r2SCAN gives Li replacing Ga adjacent to S replacing N in hexagonal gallium(III) nitride (q = -1) (remark: such values missed their lab check, which had only other elements) a Ga 2p ΔBE (initial state, defective minus perfect crystal, 2-atom average at 2.8 Å from the defect center) of 0.05 eV, an initial-state chemical shift of the gallium 2p binding energy for one atom 2.9 Å from the centre of the defect, referenced to the perfect lattice of 0.03 eV, an initial-state chemical shift of the gallium 2p binding energy for one atom 3.0 Å from the centre of the defect, referenced to the perfect lattice of -0.51 eV, a Ga 2p ΔBE (initial state, defective minus perfect crystal, 3-atom average at 3.2 Å from the defect center) of -0.61 eV, a Ga 2p ΔBE (initial state, defective minus perfect crystal, 2-atom average at 3.6 Å from the defect center) of -0.64 eV and a Ga 2p ΔBE (initial state, defective minus perfect crystal, 2-atom average at 3.8 Å from the defect center) of -0.64 eV.

r2SCAN gives Ca replacing Ga adjacent to Cl replacing O in β-gallium(III) oxide in C2/m, no. 12 (defect charge 0, 6-fold Ga site (Ga–O 1.94–2.07 Å) and 3-fold O site (O–Ga 1.84–1.94 Å)) (remark: such values missed their lab check, which had only other elements) an initial-state chemical shift of the gallium 2p binding energy for one atom 2.6 Å from the centre of the defect, referenced to the perfect lattice of 0.41 eV, an initial-state chemical shift of the gallium 2p binding energy for one atom 2.9 Å from the centre of the defect, referenced to the perfect lattice of 0.85 eV and an initial-state chemical shift of the gallium 2p binding energy for one atom 3.7 Å from the centre of the defect, referenced to the perfect lattice of 0.05 eV.